{"formula": "Rb3TlIn2O6", "sg": "C2/m", "xc": "r2SCAN shifted to the HSE06 gap", "refractive index along c* at a wavelength of 589 nm": 1.97, "index of refraction along b at a wavelength of 589 nm": 2.08, "index of refraction along a at a wavelength of 589 nm": 2.08}
{"formula": "rhombohedral Cs2Pb(TeO3)2", "sg": "R-3m, no. 166", "xc": "r2SCAN shifted to the HSE06 gap", "n(E ⊥ c) at 589 nm": 2.01, "index of refraction along c at a wavelength of 589 nm": 1.87}
{"formula": "tetragonal Rb2NiO2", "sg": "I4/mmm, no. 139", "xc": "r2SCAN+U shifted to the HSE06 gap", "n(E ⊥ c) at 589 nm": 1.64, "index of refraction along c at a wavelength of 589 nm": 1.95}
{"formula": "RbNbV2O8", "sg": "Pnma", "xc": "r2SCAN shifted to the HSE06 gap", "index of refraction along a at a wavelength of 589 nm": 2.12, "index of refraction along b at a wavelength of 589 nm": 2.11, "index of refraction along c at a wavelength of 589 nm": 2.13}